Calculated properties

1. WMo2VS8 [Pmm2], -0.75% (100) biaxial strain: PBE+D3(BJ) density of states within about 0.4 eV of the Fermi level 0.244 states/eV per atom, energy relative to the unstrained cell 1.111 meV/atom, mean in-plane stress, positive in tension -1.186 GPa
2. CuBiNF [P3m1]: rev-vdW-DF2 volume 17.0 Å³/atom
3. HfSnGeSi3N8 [Pm]: HSE06@PBE calculated band gap 3.24 eV
4. zirconium disulfide, sheet, +0.75% uniaxial strain along the shortest lattice vector: WC lowest optical phonon at the zone centre (negative if imaginary) 155.6 cm⁻¹
5. PtSe [P42/m]: PBEsol formation energy -0.28 eV/atom
6. copper indium oxide [P-6m2], lattice parameters set to CuScO2 values: PW91 density of states within about 0.2 eV of the Fermi level 0.476 states/eV per atom, mean Fermi velocity 2.497 10⁵ m/s, largest spin moment on one atom 0.023 μB
7. FeZnO2 [C2/m]: r²SCAN (remark: not the ground state; doubtful) density of states within about 0.4 eV of the Fermi level 0.407 states/eV per atom
8. La3VO7 [Cmcm]: PBE+U formation energy -3.46 eV/atom
9. Cs2TeSe2 [Cmc21], +1.6% strain along the [010] axis, no transverse cell relaxation: r2SCAN0 calculated smallest direct gap 2.442 eV
10. MgHg3Ge2Se8 [C2], -0.8% (001) biaxial strain: HSE06 calculated smallest direct gap 1.353 eV
11. YAl3O6 [Cm], lattice parameters set to ScAl3O6 values: PBE mean distance to the nearest neighbour 1.867 Å, mean distance from the Y site to its 4 nearest neighbours 2.083 Å
12. GeSb2SeTe3, sheet: r2SCAN+rVV10 (remark: doubtful) ionization potential 6.04 eV